(10-17) rhombohedral ordered PbSe0.5S0.5 surface (R-3m) by r2SCAN+rVV10 → E_surf 0.46 J/m^2
marcasite FeS2 (Pnnm), (101) surface, no spin by r²SCAN → E_surf 0.99 J/m^2
(301) tetragonal TiPt8 surface (I4/mmm) by r²SCAN → E_surf 1.86 J/m^2
(151) orthorhombic HfCoSi3 surface (Cmmm), without spin polarization by r²SCAN → E_surf 1.85 J/m^2
Ba2OTe (P4/nmm), (112) surface by r²SCAN (remark: perhaps lowered by a distortion) → E_surf 0.28 J/m^2
α-Fe2O3 (R-3c), (0001) surface by r²SCAN → E_surf 1.33 J/m^2 [measured: Fe2O3 (R-3c): mean surface energy = 1.357 J/m²]
ZnAlAsS (R3m), (01-18) surface by r²SCAN → E_surf 0.71 J/m^2
(001) monoclinic CaFeSi2O6 surface (C2/c) by r²SCAN (remark: perhaps lowered by a distortion) → E_surf 1.15 J/m^2